Calculations on the Si-F pair (Si_{C}–F_{C}) in 4H-SiC (4H polytype, charge 0, spin 1/2, on the quasi-cubic site of C and the quasi-cubic site of C, about C1 symmetry, nucleus: Si with 2 C at 1.88 to 1.91 Å and 2 Si at 2.21 to 2.45 Å, 3.21 Å from the atom with the most spin) with DD-PBE0 on HSE06 geometries (remark: the isotropic part lacks core polarization) yield a ²⁹Si isotropic hyperfine coupling constant of -65.3 MHz and a ²⁹Si anisotropic hyperfine parameter b (with A∥ = a + 2b) of -3.59 MHz.
Calculations on Hg substituting for Si (Hg_{Si}) in zinc-blende Si0.5Ge0.5 (an ordered alloy, charge +1, spin 3/2, about Td symmetry, nucleus: Si with 4 Ge at 2.40 Å, 7.87 Å from the atom with the most spin, mean of 12 alike) with r²SCAN on HSE06 geometries (remark: the ground state is unsure; probably depends on the cell's size; sensitive to the k-mesh; the isotropic part lacks core polarization) yield a ²⁹Si isotropic hyperfine coupling constant of -2.28 MHz and a ²⁹Si anisotropic hyperfine parameter b (with A∥ = a + 2b) of -0.84 MHz.
With r²SCAN on HSE06 geometries, we obtain for the Ni-S pair (Ni_{i}–S_{Si}) in diamond cubic Si (space group Fd-3m) (charge +1, spin 1/2, about C1 symmetry, nucleus: Si with 4 Si at 2.34 to 2.35 Å, 5.23 Å from the atom with the most spin) (remark: the isotropic part lacks core polarization) a ²⁹Si isotropic hyperfine coupling constant of -17.3 MHz and a ²⁹Si anisotropic hyperfine parameter b (with A∥ = a + 2b) of -1.41 MHz.
With PBEsol on HSE06 geometries, we obtain for the K-C pair (K_{i}–C_{O}) in α-quartz SiO2 (charge 0, spin 1/2, about C1 symmetry, nucleus: Si with 3 O at 1.60 to 1.64 Å and 1 C at 1.84 Å, 1.84 Å from the atom with the most spin) (remark: the isotropic part lacks core polarization) a ²⁹Si isotropic hyperfine coupling constant of 37.1 MHz and a ²⁹Si anisotropic hyperfine parameter b (with A∥ = a + 2b) of -1.13 MHz.